First-principles data

Q: What does DFT (r2SCAN) give for Sn5In4Mg in P4/mmm?
A: The unscreened Drude plasma frequency ħω_p is 8.91 eV, the minimum Drude plasma frequency over polarization directions is 8.59 eV, the lowest volume plasmon energy Ep is 12.38 eV, the Q_LSP (−ε′/ε″) at 633 nm is 1.9, the percentage of solar radiation absorbed by an opaque slab is 13 % and the light transmittance τv of a 10 nm layer is 13 %.

Q: What does DFT (r2SCAN) give for Co4CaAs2 in P42/mnm?
A: The magnetic moment per atom is 0.94 Bohr magnetons per atom.

Task: estimate the r²SCAN shifted to the HSE06 gap result for monoclinic ScSr2SbO6.
Answer: n(0) 1.90, electronic dielectric constant 3.60, index of refraction at 589 nm 1.93, static electronic birefringence 0.009, birefringence value (Δn) at λ = 589 nm 0.009 and V-number 47

Q: What does DFT (r2SCAN) give for InIr5Nb4 in P4/mmm?
A: The formation energy per atom is -0.52 eV/atom.

Task: estimate the r²SCAN+U+rVV10 result for Mo2Br8Cl in C2/m.
Answer: volume per atom 33.7 Å³/atom

Q: What does DFT (r2SCAN) give for BiCuY4 in P21/m?
A: The N(EF) is 0.62 per eV per atom.

Q: What does r²SCAN+rVV10 give for CuCaCs2Cl6 in I4/mmm?
A: The volume per atom is 27.3 Å³/atom.

Q: What does DFT (r2SCAN) give for Mg9CaSr2 in R-3m?
A: The PDOS(EF) of strontium 4d orbitals per eV per atom of Sr is 1.11 and the PDOS(EF) of calcium 3d orbitals per eV per atom of Ca is 0.89.

Q: What does DFT (r2SCAN) give for Zn3RuSc4 in P4/mmm?
A: The minimum scandium–ruthenium bond distance d_min is 2.77 angstrom and the minimum scandium–zinc bond distance d_min is 2.88 angstrom.

Q: What does DFT (r2SCAN) give for Zn5PdCa6 in Cmmm?
A: The mean Bader charge on calcium atoms is 1.30 e, the mean Bader charge on palladium atoms is -1.70 e and the mean Bader charge on zinc atoms is -1.21 e.

Q: What does DFT (r2SCAN) give for PtNiCa2N in P4/mmm?
A: The volume per atom is 17.3 Å³/atom.

Q: What does DFT (r2SCAN) give for ThLa2PN5 in I4/mcm?
A: The theoretical lowest direct bandgap including spin-orbit interaction is 1.57 eV.